Na3RhO4 [P2/c] by HSE06 => computed min. direct gap 0.92 eV
monoclinic PaSnBr6 [C2/m, no. 12] by r2SCAN+rVV10 => magnitude of the Pa spin magnetic moment with spin-orbit coupling 0.90 Bohr magnetons
Ca3ThPu2N6 [C2/m] by r2SCAN shifted to the HSE06 gap => long-wavelength limit of the optical refractive index n∞ 2.94, high-frequency dielectric constant 8.63, 589 nm refractive index 2.74, long-wavelength birefringence 0.662, birefringence Δn at 589 nm 0.875, photon energy hν at the 1 per micron onset of direct absorption 1.32 eV
monoclinic La5Zn2Sn5 [C2/m, no. 12] by r2SCAN => interband ε2 at 0.5 eV 36, interband ε2 at 0.75 eV 38, interband ε2 at 1 eV 30, interband ε2 at 1.25 eV 24, interband ε2 at 1.5 eV 21, interband ε2 at 2 eV 17
9R-caesium nickel fluoride by r2SCAN+U => total magnetic moment per atom 0.0 μ_B/atom [observed: CsNiF3 (phase not stated): saturation moment per atom 0.12 μB (4.2 K, not the form ordering near 2.7 K)]
Cs2PaU3O12 [R-3m] by r2SCAN => shortest U–O bond length 2.07 angstrom, shortest Pa–O bond length 2.17 angstrom, shortest Cs–O bond length 3.47 angstrom
Ca4Pt [Cmce] by r2SCAN+rVV10 => Pt 5d orbital occupancy per atom 9.6, DOS-weighted average of E − EF over occupied Pt 5d states -3.30 eV
tetragonal Y5CoAg4 [P4/mmm, no. 123] by r2SCAN => logarithmic volume derivative of the magnetic moment 0.90, bulk modulus (K) 71.8 GPa